The recoil ejection of H2O from the surface of hydroxylated monoclinic HfO2(-111), with 2.3 terminal OH, 2.3 bridging OH and 2.3 H2O per nm² (kick along the outward normal to the group H2O as a whole, which has 1 O-Hf bond to the surface and whose O lies 0.25 Å below the highest atom, 1.31 nm² cell at 0 K, one trajectory after a recoil of 1.59 eV) was studied in r2SCAN molecular dynamics (remark: may be off, as the trajectory didn't conserve energy well), where its net spin moment inside the atomic spheres of the H2O at 13.3 fs equals 0.00 μ_B, its net spin moment inside the atomic spheres of the H2O at 29.8 fs equals 0.00 μ_B, its net spin moment inside the atomic spheres of the H2O at 49.3 fs equals 0.00 μ_B, its net spin moment inside the atomic spheres of the H2O at 71.8 fs equals 0.00 μ_B and its net spin moment inside the atomic spheres of the H2O at 100.3 fs equals 0.00 μ_B.
Within r2SCAN, an O atom (bonded to 2 In and 1 Ga; 3.47 Å from the defect) at interstitial H (charge +1; as a hydroxyl; nearest metals Ga at 2.4 Å, Zn at 2.7 Å, In at 2.7 Å, Ga at 2.8 Å and In at 3.2 Å) in a-InGaZnO (In:Ga:Zn = 3:2:1) (remark: such values missed their lab check; a learned potential made the glass) is found to have a C_Q(¹⁷O) of 5.33 MHz and an electric field gradient asymmetry parameter of 0.43.
A Zn atom (bonded to 4 O; 3.42 Å from the defect) at an O vacancy holding one H (charge -1; as H on metal; the missing O was bonded to 2 In, 1 Ga and 1 Zn; nearest metals In at 1.7 Å, Ga at 2.0 Å, In at 2.4 Å, Zn at 2.7 Å and Zn at 3.4 Å) in amorphous InGaZnO4 of low density (4.75 g/cm³) was studied in LAK on r2SCAN geometries (remark: such values missed their lab check; a learned potential made the glass; it may ionize in a larger cell; metals trap two of the electrons, and in HSE06 such forms are almost never as stable as charge +1), where its C_Q(⁶⁷Zn) equals -29.7 MHz.
A free-standing 0.22 nm thick (100) film of TaC (Fm-3m) (1 atomic layer, 300 K, current along [011]) was studied in r2SCAN (remark: not checked against measurements; magnetic here, unlike the bulk, perhaps spuriously), where its conductance per unit width in the ballistic limit equals 1.19 G₀/nm, its conductance per unit cross-section in the ballistic limit equals 0.413 ×10¹⁵ S/m², its ballistic conductance per area normalized to the bulk value equals 0.385, its σ/σ_bulk in the constant relaxation time approximation with τ = τ_bulk equals 0.214 and its majority-spin fraction of the ballistic conductance equals 83 %.